[r2SCAN+rVV10] TaReO6(01-12) surface [R-3]: surface energy = 0.90 J/m²
[DFT (PBE)] WSi(102) surface [P4/nmm]: surface energy = 2.56 J/m²
[r2SCAN+rVV10] antiperovskite La3SnC(110) surface (remark: perhaps lowered by a distortion): surface energy = 0.99 J/m²
[r2SCAN+rVV10] Li2PtCl6(10-12) surface [P-31m]: surface energy = 0.19 J/m²
[DFT (r2SCAN)] BaPd2Si(010) surface [Pnma] (remark: perhaps lowered by a distortion): surface energy = 0.48 J/m²
[r2SCAN+rVV10] La2C2Te(001) surface [Cmcm]: surface energy = 1.15 J/m²
[DFT (PBE)] YRh2(111) surface [Fd-3m]: surface energy = 1.79 J/m²
[DFT (PBE)] L12 Pt3Zn(111) surface [Pm-3m]: surface energy = 1.36 J/m²
[DFT (r2SCAN)] Th2VN3 [Immm], (011) surface: surface energy = 1.93 J/m²
[r2SCAN+rVV10] CsIr2B2(001) surface [I4/mmm], another cut: surface energy = 0.78 J/m²
[r2SCAN+rVV10] Au2InGa2Sn(0001) surface [R3m]: surface energy = 0.69 J/m²
[DFT (PBE)] CsCl-type CoBe(100) surface, no spin: surface energy = 2.74 J/m²